First-principles data

Q: What does HSE06 ΔSCF on r2SCAN geometries give for B<sub>Si</sub>–Li<sub>i</sub> in diamond cubic Si (charge 0, atom: Li with 1 B at 2.20 Å and 9 Si at 2.44 to 2.80 Å, part of the defect) (remark: such values missed their lab check, which had only other elements; one k-point can split like atoms by about 0.3 eV)?
A: The Li 1s binding energy minus that of interstitial lithium in charge state +1 is -0.66 eV.